First-principles data

PBEsol run on Rh2Pt (I4/mmm, No. 139) finished: c13 = 216.5 GPa, c33 = 437.3 GPa, c44 = 170.9 GPa, νH = 0.286, longitudinal sound velocity vl (polycrystalline) = 5.558 km/s, aggregate shear-wave velocity VS = 3.043 km/s
r2SCAN run on TiRh2Fe (C2/m, No. 12) (remark: doubtful: it relaxed to a cell whose proportions differ from the given one's by over 8%) finished: c13 = 177.4 GPa, c33 = 295.2 GPa, c44 = 80.72 GPa, maximum site-projected spin moment = 3.338 μ_B, νH = 0.341, longitudinal sound velocity vl (polycrystalline) = 5.810 km/s
PBEsol run on ScIn3GaN5 (R3m) finished: c13 = 88.49 GPa, c33 = 265.2 GPa, c44 = 42.21 GPa, νH = 0.335, longitudinal sound velocity vl (polycrystalline) = 5.952 km/s, aggregate shear-wave velocity VS = 2.967 km/s
PBEsol run on Ti2MoAl (P4/mmm, No. 123) finished: c13 = 99.73 GPa, c33 = 210.6 GPa, c44 = 53.17 GPa, νH = 0.314, longitudinal sound velocity vl (polycrystalline) = 6.280 km/s, aggregate shear-wave velocity VS = 3.270 km/s
PBEsol run on Fe3As (P6_3/mmc, No. 194) finished: c13 = 93.09 GPa, c33 = 250.5 GPa, c44 = 22.54 GPa, maximum site-projected spin moment = 2.015 μ_B, νH = 0.373, longitudinal sound velocity vl (polycrystalline) = 4.808 km/s
PBEsol run on CoPtNi3 (I4mm) finished: c13 = 198.4 GPa, c33 = 290.9 GPa, c44 = 143.5 GPa, maximum site-projected spin moment = 1.789 μ_B, νH = 0.311, longitudinal sound velocity vl (polycrystalline) = 5.514 km/s
PBEsol run on Ba2NiCu (R3m, No. 160) finished: c13 = 7.08 GPa, c33 = 25.02 GPa, c44 = 2.76 GPa, νH = 0.327, longitudinal sound velocity vl (polycrystalline) = 2.350 km/s, aggregate shear-wave velocity VS = 1.192 km/s
PBEsol run on AcAt3 (P6_3/m, No. 176) finished: c13 = 20.75 GPa, c33 = 35.17 GPa, c44 = 18.85 GPa, νH = 0.285, longitudinal sound velocity vl (polycrystalline) = 2.139 km/s, aggregate shear-wave velocity VS = 1.172 km/s
PBEsol run on KNaPH (P3m1, No. 156) finished: c13 = 4.08 GPa, c33 = 29.31 GPa, c44 = 4.81 GPa, νH = 0.281, longitudinal sound velocity vl (polycrystalline) = 4.225 km/s, aggregate shear-wave velocity VS = 2.331 km/s
PBEsol run on NaLi4NBr2 (R-3m, No. 166) finished: c13 = 17.30 GPa, c33 = 63.26 GPa, c44 = 23.41 GPa, νH = 0.244, longitudinal sound velocity vl (polycrystalline) = 4.641 km/s, aggregate shear-wave velocity VS = 2.700 km/s
PBEsol run on Fe2AlSi (P4/mmm, No. 123) finished: c13 = 149.8 GPa, c33 = 366.0 GPa, c44 = 158.9 GPa, νH = 0.246, longitudinal sound velocity vl (polycrystalline) = 7.991 km/s, aggregate shear-wave velocity VS = 4.637 km/s
PBEsol run on Nb2Mn3Al (P6_3/mmc, No. 194) finished: c13 = 146.0 GPa, c33 = 369.4 GPa, c44 = 80.93 GPa, maximum site-projected spin moment = 0.630 μ_B, νH = 0.374, longitudinal sound velocity vl (polycrystalline) = 6.200 km/s
PBEsol run on Sc2Fe3Al (P63/mmc) finished: c13 = 86.44 GPa, c33 = 225.8 GPa, c44 = 39.76 GPa, maximum site-projected spin moment = 1.408 μ_B, νH = 0.325, longitudinal sound velocity vl (polycrystalline) = 6.046 km/s
PBEsol run on Pb4CdS5 (I4, No. 79) finished: c13 = 19.63 GPa, c33 = 112.3 GPa, c44 = 17.05 GPa, νH = 0.297, longitudinal sound velocity vl (polycrystalline) = 3.529 km/s, aggregate shear-wave velocity VS = 1.897 km/s
PBEsol run on CrPd2Au (P4/mmm, No. 123) finished: c13 = 155.2 GPa, c33 = 252.7 GPa, c44 = 105.0 GPa, maximum site-projected spin moment = 3.158 μ_B, νH = 0.316, longitudinal sound velocity vl (polycrystalline) = 4.700 km/s
PBEsol run on RhCo8 (I4/mmm, No. 139) finished: c13 = 191.4 GPa, c33 = 325.2 GPa, c44 = 163.0 GPa, maximum site-projected spin moment = 1.691 μ_B, νH = 0.292, longitudinal sound velocity vl (polycrystalline) = 6.352 km/s